Calculated properties

Formula, Space group, System, Method, Remark, Result
AuSn2, "Pbca, #61", -, r²SCAN, "doubtful: the average over energy may be far from the value at the Fermi level itself, and can even change the other way", density of states N(E) averaged over approximately EF ± 0.4 eV 0.307 states/eV per atom
AlCNbTi, "P-3m1, #164", "vanadium-for-Nb substitution, doped with 25% vanadium", GGA-PBEsol, -, density of states N(E) averaged over approximately EF ± 0.4 eV 0.379 states/eV per atom
L10 PtFe, P4/mmm, "neutral H interstitial, 32-atom cell", BLYP, not the ground state, density of states N(E) averaged over approximately EF ± 0.4 eV 1.035 states/eV per atom; cell spin magnetic moment 0.000 μB; largest local spin magnetic moment μ_spin 2.901 μB
D03-ordered triiron aluminide, -, "In_{Al}, 1-in-8 replacement", GGA-PBEsol, "doubtful: the average over energy may be far from the value at the Fermi level itself, and can even change the other way", density of states N(E) averaged over approximately EF ± 0.4 eV 1.004 states/eV per atom; spin polarisation of the electronic states near the Fermi level -26.34 %
body-centered cubic rubidium, -, -, rev-vdW-DF2, -, density of states N(E) averaged over approximately EF ± 0.4 eV 0.919 states/eV per atom
C2SiV, "P63mc, #186", -, GGA-PBE, -, density of states N(E) averaged over approximately EF ± 0.4 eV 0.530 states/eV per atom
GeSiTi2, "Pmmm, #47", "Ga_{Si}, doped with 12.5% gallium", BLYP, -, density of states N(E) averaged over approximately EF ± 0.4 eV 0.611 states/eV per atom
ScRu, R-3m, -, WC, -, density of states N(E) averaged over approximately EF ± 0.4 eV 0.896 states/eV per atom
Ge2Si2Sn, "Cm, #8", -, MS2, -, density of states N(E) averaged over approximately EF ± 0.4 eV 0.078 states/eV per atom
MoN2Ta, "P-3m1, #164", "Mn_{Mo}, 1-in-9 replacement", GGA-PBEsol, -, density of states N(E) averaged over approximately EF ± 0.4 eV 0.357 states/eV per atom; spin polarisation of the electronic states near the Fermi level 4.75 %; cell spin magnetic moment 3.24 μB; largest local spin magnetic moment μ_spin 3.017 μB
Ti2CN, P4/mmm, "Se substituting for C, 1 in 8", GGA-PBEsol, -, density of states N(E) averaged over approximately EF ± 0.4 eV 0.349 states/eV per atom
eta2-AlCu, C2/m, -, DFT-LDA, -, density of states N(E) averaged over approximately EF ± 0.4 eV 0.185 states/eV per atom
In2Pt, "Fm-3m, #225", "Au_{Pt}, 1-in-8 replacement", GGA-PBE, -, density of states N(E) averaged over approximately EF ± 0.4 eV 0.414 states/eV per atom
C6Nb2Ta3W, "P-62m, #189", -, LDA (VWN), -, density of states N(E) averaged over approximately EF ± 0.4 eV 0.705 states/eV per atom
ZrSi2-type hafnium digermanide, -, -, GGA-PBEsol, -, density of states N(E) averaged over approximately EF ± 0.4 eV 0.288 states/eV per atom
CGe7, "P3m1, #156", -, rVV10, doubtful, density of states N(E) averaged over approximately EF ± 0.4 eV 0.159 states/eV per atom